Simulation summary

Compound, Symmetry, System, Theory, Remark, Result, measured
cadmium selenide, "P3121, No. 152", -, DFT (LDA), -, calculated minimum direct band gap 0.597 eV, CdSe (P63mc): band gap = 1.7 eV (bulk)
BeO3Zn2, "Imm2, No. 44", -, r²SCAN+rVV10, -, calculated band gap 2.29 eV, -
cobalt disilicide, "I4/mcm, No. 140", at a pressure of 3 GPa, SCAN+rVV10, -, average DOS within approximately ±0.2 eV of the Fermi level 0.308 states/eV per atom, -
NaPt2Se3, "R-3m, No. 166", -, DFT (LDA), -, enthalpy of formation -0.54 eV/atom, -
ordered Sn0.25Ge0.125Si0.625, "P3m1, No. 156", "+1.6% equibiaxial strain in (0001), other strain components zero", PET-OMat-S (machine-learned potential), -, frequency of the lowest Γ-point optical mode (negative values denote imaginary frequencies) 44.35 cm⁻¹, -
Hf2TiInC, P4/mmm, -, PET-OMat-S (machine-learned potential), -, B0 142 GPa, -
GeSSe2Sn2, "Cm, No. 8", -, PET-MAD-S 1.6 (machine-learned potential), doubtful: it relaxed to a cell whose proportions differ from the given one's by over 8%, enthalpy of formation -0.33 eV/atom, -
ordered Mg0.25Zn0.75O, "R-3m, No. 166", at a pressure of 2 GPa, PET-OMat-S (machine-learned potential), -, volume 9.9 Å3/atom, -
InNi2, "Fd-3m, No. 227", -, optB88-vdW, -, enthalpy of formation -0.01 eV/atom, -
MgZnS2, R3m, -1.5% biaxial strain in the (0001) plane, DSH, -, calculated band gap 4.45 eV, -
Ag4CuRh, "Pmmm, No. 47", -, PBEsol+DMFT, -, long-time d-shell moment in the paramagnet (maximum over sites) 0.267 Bohr magnetons; maximum short-time (τ = 0) d-shell moment 1.177 Bohr magnetons; quasiparticle mass enhancement 1.301, -
As3Hf2Si, "P-4m2, No. 115", -, N12-SX, -, average DOS within approximately ±0.2 eV of the Fermi level 0.191 states/eV per atom, -